Computed values

| compound | system | theory | remark | energy of substitutional Cl relative to the lowest-energy Cl configuration there [eV] | excess energy of the Cl_Cu–V_Cu defect complex over the most favorable Cl state there [eV] |
|---|---|---|---|---|---|
| diffusion of Cl along the Cu(111)–TaN(0001) coincidence boundary, with N-terminated WC-type TaN | matched at 4:3 surface cells, rotated by 30°, TaN strained by -0.6% and -0.6% | RPBE | the same calculation in r2SCAN missed its lab check; an idealized interface | 0.10 | 0.00 |